First-principles data

Q: What does r²SCAN+rVV10 give for Ca6Sb3As (space group P21/c)?
A: The average volume of calcium atoms by Bader partitioning is 16.8 Å³, the average volume of antimony atoms by Bader partitioning is 61.6 Å³ and the average volume of arsenic atoms by Bader partitioning is 47.8 Å³.

Task: estimate the r²SCAN+U result for TlNi(SO4)2 (space group C2/m, monoclinic).
Answer: average volume of thallium atoms by Bader partitioning 29.8 Å³, average volume of nickel atoms by Bader partitioning 8.0 Å³, average volume of sulfur atoms by Bader partitioning 3.6 Å³ and average volume of oxygen atoms by Bader partitioning 14.9 Å³